ωB97M-V/SMD//B3LYP-D4 gives the third transition state in the aqueous cleavage of the Si-N bond of SiF3-NH2 (a cluster model of silicon nitride) by OH⁻ (3 further explicit waters, etchant at 1 mol/L, associative path; at this point: H transfer) a Wiberg bond index of the Si–N bond to the leaving group of 0.56, an intrinsic atomic orbital (IAO) charge on the Si center of 1.98 e and a q_IAO(leaving N) of -0.91 e.
CCSD(T)//PBE0-D3(BJ) predicts that the gas-phase reaction B(tBu)3 → B(tBu)2 + tBu (remark: not checked against measurements) has a bond-breaking enthalpy at 298 K of 317.9 kJ/mol.
scalar-relativistic Hartree-Fock predicts that an isolated Ga⁰–Rh⁰ atom pair (lowest-energy state found, with respect to the isolated atoms) (remark: not checked against measurements) has a pair interaction energy at an interatomic distance of 0.3 Å of 8760.8 eV, a pair interaction energy at an interatomic distance of 0.35 Å of 5870.1 eV, a pair interaction energy at an interatomic distance of 0.4 Å of 4074.2 eV, a pair interaction energy at an interatomic distance of 0.45 Å of 2941.7 eV, a pair interaction energy at an interatomic distance of 0.5 Å of 2128.8 eV and a pair interaction energy at an interatomic distance of 0.6 Å of 1111.5 eV.
RPBE//r2SCAN+rVV10 predicts that the etch step (*N)2SiF2 + CH2F2(g) → (*N)SiF3 + *N(CH2F) (CH2F2 breaking the Si-N back bond; once the site has reacted with 1 HF; the site also has a dative bond to *NH2) on β-Si3N4(0001) with a NH2 coverage of 6.0 nm⁻² and a NH coverage of 6.0 nm⁻² (simulation cell with a 1.50 nm² cross-section parallel to the surface) (remark: r2SCAN+rVV10 missed its lab check on barriers) has a forward activation barrier starting from the adsorbed reactant of 3.31 eV, an ETS relative to the separated reactants of 3.29 eV and a reverse barrier of 1.94 eV.